Within r²SCAN, Al4As2S3 (Pca2_1) is found to have a theoretical smallest valence-to-conduction band separation at the same k-point of 2.89 eV.